Simulation summary

Q: What does WC give for Ca2CuGa3Al4 [P-4m2]?
A: The formation energy from the elements is -0.32 eV/atom.

Q: What does GGA-PBEsol give for Au2SnP2 [P-3m1]?
A: The average DOS within approximately ±0.2 eV of the Fermi level is 0.452 states/eV per atom.

Q: What does r2SCAN meta-GGA give for SiO2 [P21]?
A: The calculated band-gap energy is 6.32 eV.
Measurements on SiO2 (phase not stated) find a band gap of 9.0 eV (indirect).

Task: estimate the HSE06 hybrid DFT result for Pb3In2O5Se [P4/mmm].
Answer: calculated minimum direct band gap 1.432 eV